DFT results

PtPd3Te8 (space group P-3m1), (10-10) surface, 10.5 Å film by DFT (PBEsol) -> density of states within about 0.2 eV of the Fermi energy 0.336 states/eV per atom
tetragonal Ti2Pt2Pd (space group P4/mbm, no. 127) by DFT-LDA -> density of states within about 0.4 eV of the Fermi energy 0.783 states/eV per atom
L12 TiCo3, substitutional scandium impurity at the titanium site (Sc_Ti), sublattice concentration 1/8 by DFT (PBEsol) (remark: doubtful: the cells may be in different spin or electronic states, so their differences needn't come from the stated change) -> a-axis length 3.563 Å, relative variation of the volume per atom 2.993 %
FeCo3Ni4 (space group R3m) by r2SCAN meta-GGA -> E_form 0.01 eV atom⁻¹